DFT results

| crystal | space group | functional | bulk modulus B [GPa] |
|---|---|---|---|
| Ti10O19 | #12 | r²SCAN | 126 |
| Mg3Ti2O7 | #2 | r²SCAN | 97 |
| NaIrSeS | #156 | r2SCAN+rVV10 | 75 |
| BaAl2Sb2 | #194 | r2SCAN+rVV10 | 47 |
| ZrTa2Al2C2 | #166 | r²SCAN | 168 |
| delafossite AgAlO2 | R-3m | r²SCAN | 174 |
| ZrVZn4 | #216 | r²SCAN | 116 |
| AgCuGaAlS4 | #17 | r2SCAN+rVV10 | 81 |